Sr2LaSiCl3 (No. 123) | r2SCAN | net magnetic moment μ: 0.00 μB/atom
Ag2RuO2(AsO4) (P-1) | PBEsol | net magnetic moment μ: 0.00 μB/atom
CsScO2 (No. 194) | r2SCAN | net magnetic moment μ: 0.00 μB/atom
MnFeGe (No. 129) | r2SCAN | net magnetic moment μ: 1.83 μB/atom
TiBAsO6 (No. 46) | HSE06 | net magnetic moment μ: 0.00 μB/atom
RbCr2F6 (No. 74) | r2SCAN+U | net magnetic moment μ: 0.00 μB/atom
BaSrHf2Te6 (No. 26) | r2SCAN+rVV10 | net magnetic moment μ: 0.00 μB/atom
Hg4AsI (P4/nbm) | r2SCAN+rVV10 | net magnetic moment μ: 0.00 μB/atom
KCr(SeO4)2 (No. 12) | r2SCAN | net magnetic moment μ: 0.00 μB/atom
thallium pyrovanadate (Tl4V2O7) (No. 164) | r2SCAN+U | net magnetic moment μ: 0.00 μB/atom
Co2Mn3F10 (C2/m) | r2SCAN+U | net magnetic moment μ: 0.07 μB/atom
CsLuHf2O6 (No. 2) | r2SCAN+rVV10 | net magnetic moment μ: 0.00 μB/atom
RbTaCl6 (No. 15) | rev-vdW-DF2 | net magnetic moment μ: 0.00 μB/atom
NaNi2S2 (No. 38) | r2SCAN+rVV10 | net magnetic moment μ: 0.00 μB/atom
KCaSb (No. 216) | r2SCANh | net magnetic moment μ: 0.00 μB/atom
K2MgSc2S5 (No. 160) | r2SCAN+rVV10 | net magnetic moment μ: 0.00 μB/atom